- wurtzite AlN with Y on 4.17% of the cation sites, stress-free, one quasi-random Al46Y2N48 cell, single domain: r2SCAN+rVV10 clamped-ion piezoelectric constant e33 -0.45 C/m², internal-strain part of the piezoelectric constant e33 2.04 C/m², clamped-ion elastic constant C33 455 GPa
- polar orthorhombic HfO₂ (space group Pca2₁), (011) film at +2% biaxial strain, single domain, axis 1 the long one and 3 along the polarization as counted from fluorite: r2SCAN+rVV10 clamped-ion piezoelectric constant e33 0.61 C/m², internal-strain part of the piezoelectric constant e33 -2.28 C/m², clamped-ion elastic constant C33 434 GPa
- polar Pca2₁ Hf₀.₅Zr₀.₅O₂ containing Al on 6.25% of cation sites together with compensating O-site vacancies on 1.56% of O sites, (111) film at +2% biaxial strain, one quasi-random Hf15Zr15Al2O63 cell, single domain, axis 1 the long one and 3 along the polarization as counted from fluorite: r2SCAN+rVV10 clamped-ion piezoelectric constant e33 0.46 C/m², internal-strain part of the piezoelectric constant e33 -1.68 C/m², clamped-ion elastic constant C33 437 GPa
- wurtzite GaN doped with 50% Sc on the cation sites, (0001) film at -2% biaxial strain, one quasi-random Ga24Sc24N48 cell, single domain: r2SCAN+rVV10 clamped-ion piezoelectric constant e33 -0.93 C/m², internal-strain part of the piezoelectric constant e33 2.72 C/m², clamped-ion elastic constant C33 335 GPa
- wurtzite AlN doped with 4.17% In on the cation sites, stress-free, one quasi-random Al46In2N48 cell, single domain: r2SCAN+rVV10 clamped-ion piezoelectric constant e33 -0.45 C/m², internal-strain part of the piezoelectric constant e33 1.92 C/m², clamped-ion elastic constant C33 468 GPa
- wurtzite-type ZnO with lithium substituted on 4.17% and scandium on 4.17% of the cation sites, stress-free, one quasi-random Zn44Li2Sc2O48 cell, single domain: r2SCAN+rVV10 clamped-ion piezoelectric constant e33 -0.67 C/m², internal-strain part of the piezoelectric constant e33 2.08 C/m², clamped-ion elastic constant C33 302 GPa
- polar orthorhombic (Pca21) Hf₀.₅Zr₀.₅O₂ with Ce on 6.25% of the cation sites, (111) film at +3% biaxial strain, one quasi-random Hf15Zr15Ce2O64 cell, single domain, axis 1 the long one and 3 along the polarization as counted from fluorite: r2SCAN+rVV10 clamped-ion piezoelectric constant e33 0.60 C/m², internal-strain part of the piezoelectric constant e33 -2.54 C/m², clamped-ion elastic constant C33 408 GPa
- wurtzite-type GaN with magnesium substituted on 16.7% and germanium on 16.7% of the cation sites, stress-free, one quasi-random Ga32Mg8Ge8N48 cell, single domain: r2SCAN+rVV10 clamped-ion piezoelectric constant e33 -0.74 C/m², internal-strain part of the piezoelectric constant e33 1.62 C/m², clamped-ion elastic constant C33 438 GPa
- wurtzite AlN with Mg on 8.33% of the cation sites and Ge on 8.33% of the cation sites, stress-free, one quasi-random Al40Mg4Ge4N48 cell, single domain: r2SCAN+rVV10 clamped-ion piezoelectric constant e33 -0.43 C/m², internal-strain part of the piezoelectric constant e33 1.89 C/m², clamped-ion elastic constant C33 461 GPa
- wurtzite-type GaN with zinc substituted on 4.17% and tantalum on 2.08% of the cation sites, stress-free, one quasi-random Ga45Zn2TaN48 cell, single domain: r2SCAN+rVV10 clamped-ion piezoelectric constant e33 -0.89 C/m², internal-strain part of the piezoelectric constant e33 1.71 C/m², clamped-ion elastic constant C33 457 GPa
- Sn-doped, O-deficient polar orthorhombic Pca2_1 ZrO₂ with Sn on 3.12% of cation sites and uncompensated vacancies on 3.12% of O sites, stress-free, one quasi-random Zr31SnO62 cell, single domain, axis 1 the long one and 3 along the polarization as counted from fluorite: r2SCAN+rVV10 clamped-ion piezoelectric constant e33 0.66 C/m², internal-strain part of the piezoelectric constant e33 -2.54 C/m², clamped-ion elastic constant C33 405 GPa
- polar Pca2₁ phase of ZrO₂ with 6.25 cat.% Y and 6.25 cat.% Ta, (001) film at +2% biaxial strain, one quasi-random Zr28Y2Ta2O64 cell, single domain, axis 1 the long one and 3 along the polarization as counted from fluorite: r2SCAN+rVV10 clamped-ion piezoelectric constant e33 0.61 C/m², internal-strain part of the piezoelectric constant e33 -3.01 C/m², clamped-ion elastic constant C33 407 GPa